First-principles data

Si, (Ga_Si + Crᵢ) complex, charge +1, spin 2, about Cs symmetry, nucleus: Si with 4 Si at 2.33 to 2.36 Å, 4.85 Å from the atom with the most spin, mean of 2 alike by HSE06 (remark: the isotropic part lacks core polarization) → ²⁹Si HFC A_xx (principal value of smallest magnitude) -4.83 MHz, ²⁹Si A-tensor principal component of second-largest magnitude -4.96 MHz, largest-magnitude principal component of A(²⁹Si) -5.91 MHz
α-quartz SiO₂ (P3₂21, #154), (S_O + Zr_Si) complex, charge -1, spin 1/2, about C1 symmetry, nucleus: Si with 4 O at 1.60 to 1.62 Å, 5.05 Å from the atom with the most spin by HSE06 (remark: the isotropic part lacks core polarization) → ²⁹Si HFC A_xx (principal value of smallest magnitude) -10.9 MHz, ²⁹Si A-tensor principal component of second-largest magnitude -11.0 MHz, largest-magnitude principal component of A(²⁹Si) -12.5 MHz
HfSiO₄ (I4₁/amd, #141), Mn_Hf defect, charge 0, spin 3/2, about C2v symmetry, nucleus: Si with 4 O at 1.60 to 1.64 Å, 2.66 Å from the atom with the most spin by HSE06 (remark: the isotropic part lacks core polarization) → ²⁹Si HFC A_xx (principal value of smallest magnitude) -4.29 MHz, ²⁹Si A-tensor principal component of second-largest magnitude -4.85 MHz, largest-magnitude principal component of A(²⁹Si) -7.72 MHz
zinc blende SiC, W_Si defect, 3C polytype, charge +1, spin 1/2, about D2d symmetry, nucleus: Si with 4 C at 1.88 to 1.89 Å, 5.34 Å from the atom with the most spin, mean of 8 alike by HSE06 (remark: the isotropic part lacks core polarization) → ²⁹Si HFC A_xx (principal value of smallest magnitude) -1.61 MHz, ²⁹Si A-tensor principal component of second-largest magnitude -1.67 MHz, largest-magnitude principal component of A(²⁹Si) -1.96 MHz
zinc blende SiGe (F4̄3m, #216), (B_Si + Fᵢ) complex, an ordered alloy, charge -1, spin 1/2, about C3v symmetry, nucleus: Si with 4 Ge at 2.39 to 2.40 Å, 5.55 Å from the atom with the most spin, mean of 3 alike by HSE06 (remark: this charge is never the stable one; probably depends on the cell's size; the isotropic part lacks core polarization) → ²⁹Si HFC A_xx (principal value of smallest magnitude) -34.9 MHz, ²⁹Si A-tensor principal component of second-largest magnitude -35.1 MHz, largest-magnitude principal component of A(²⁹Si) -42.1 MHz
β-Si₃N₄ (P6₃/m, #176), Irᵢ defect, charge -2, spin 1/2, about C3h symmetry, nucleus: Si with 4 N at 1.71 to 1.74 Å, 3.98 Å from the atom with the most spin, mean of 6 alike by HSE06 (remark: this charge is never the stable one; the isotropic part lacks core polarization) → ²⁹Si HFC A_xx (principal value of smallest magnitude) 0.41 MHz, ²⁹Si A-tensor principal component of second-largest magnitude 1.25 MHz, largest-magnitude principal component of A(²⁹Si) 1.61 MHz